DFT results

Within harmonic transition-state theory on rev-vdW-DF2, the reaction Ru(C6H6)(tmm)* → Ru(tmm)* + C6H6* on Ru(0001) (tmm: trimethylenemethane) (remark: this method missed its lab check on barriers; the path may rise further; only an estimate, as no saddle converged) is found to have a log10 kf(200 °C) in s⁻¹ of -0.3, a log10 kf(300 °C) in s⁻¹ of 1.8, a log10 kf(400 °C) in s⁻¹ of 3.3, a common logarithm of the rate constant of the back reaction in s⁻¹ per site, at 300 °C and unit coverages of -23.4 and a log10 γ at 300 °C, γ = reaction probability per gas-surface collision of -0.1.
Within harmonic transition-state theory on r²SCAN+rVV10//rev-vdW-DF2, the reaction SiHF* → SiF* + H* on Rh(211) (remark: the same calculation in rev-vdW-DF2 missed its lab check on barriers; the slab's lower magnetic state isn't used) is found to have a log10 kf(200 °C) in s⁻¹ of 11.4, a log10 kf(300 °C) in s⁻¹ of 11.7, a log10 kf(400 °C) in s⁻¹ of 11.8 and a common logarithm of the rate constant of the back reaction in s⁻¹ per site, at 300 °C and unit coverages of 1.0.
the reaction MoO2Cl2* → MoOCl2* + O* on Mo(110) precovered with 10.7 NH per nm² (1.12 nm² cell) was studied in harmonic transition-state theory on optB88-vdW//rev-vdW-DF2 (remark: the same calculation in rev-vdW-DF2 missed its lab check on clean surfaces' barriers; the layer rearranges into a higher form than its reference, and a lower one may exist; may be too fast, as any rise to the separated fragments isn't counted), where its log10 kf(200 °C) in s⁻¹ equals 3.3, its log10 kf(300 °C) in s⁻¹ equals 5.1, its log10 kf(400 °C) in s⁻¹ equals 6.3 and its common logarithm of the reaction probability per surface collision from the gas phase at 300 °C, layer blocking not included equals 0.0.
the reaction Ir(EtCp)(cod)* → Ir(cyclo[C(CHCH3)CHCHCHCH])(cod)* + H* on Ir(211) (cod: 1,5-cyclooctadiene) was studied in harmonic transition-state theory on optB88-vdW//rev-vdW-DF2 (remark: the same calculation in rev-vdW-DF2 missed its lab check on barriers), where its log10 kf(200 °C) in s⁻¹ equals 5.7, its log10 kf(300 °C) in s⁻¹ equals 7.1, its log10 kf(400 °C) in s⁻¹ equals 8.0, its common logarithm of the rate constant of the back reaction in s⁻¹ per site, at 300 °C and unit coverages equals -3.0 and its log10 γ at 300 °C, γ = reaction probability per gas-surface collision equals 0.0.
the reaction MoBr2* → MoBr* + Br* on Si-terminated tetragonal MoSi2(112) was studied in harmonic transition-state theory on RPBE//rev-vdW-DF2, where its log10 kf(200 °C) in s⁻¹ equals 7.1, its log10 kf(300 °C) in s⁻¹ equals 8.0, its log10 kf(400 °C) in s⁻¹ equals 8.7 and its common logarithm of the rate constant of the back reaction in s⁻¹ per site, at 300 °C and unit coverages equals 5.9.